Calculated properties

At the HSEsol level, KLiTe (P4/nmm, tetragonal) (+3% biaxial strain in the (001) plane) shows a computed direct band gap of 3.209 eV. At the HSE06@PBE level, defect chalcopyrite CdGa2Se4 (-1.5% biaxial strain in the (001) plane, other dimensions held) shows a computed direct band gap of 2.143 eV. Experiment gives unstrained CdGa2Se4 (thiogallate, I-4) a smallest direct gap of 2.32 eV (300 K, allowed transition, optical). According to GW (G0W0 from PBE), Al3PAs2 (I-4m2, tetragonal) (-2.25% uniaxial strain along [100], other dimensions held) has a computed direct band gap of 2.370 eV. At the SCAN level, Cd2SSe (Pmn21, orthorhombic) shows a computed direct band gap of 1.011 eV. At the AM05 level, YScSi2O7 (C2) shows a computed direct band gap of 4.997 eV. At the HSE03 level, SrPbZr2O6 (I-42m, tetragonal) (+3% biaxial strain in the (001) plane, other dimensions held) shows a computed direct band gap of 4.274 eV. At the PBEsol level, MgCdZn2O4 (P3m1, trigonal) (-1% biaxial strain in the (11-20) plane) shows a computed direct band gap of 0.515 eV. According to GW (G0W0 from LDA), zinc-blende AlAs (at 6 GPa) has a computed direct band gap of 2.992 eV. In experiments on AlAs (cubic, F-43m) at ambient pressure, the smallest direct gap is 2.95 eV. According to PBEsol, ScAlN2 (P4/mmm, tetragonal) has a computed direct band gap of 0.609 eV. At the PBE level, YAlPAs (R3m) shows a computed direct band gap of 1.664 eV. According to HSE03, Zn4InGaO7 (P63/mmc, hexagonal) (+2.4% biaxial strain in the (0001) plane) has a computed direct band gap of 2.343 eV. At the AM05 level, LiCaP (P-62m, hexagonal) (+1% biaxial strain in the (0001) plane) shows a computed direct band gap of 1.300 eV.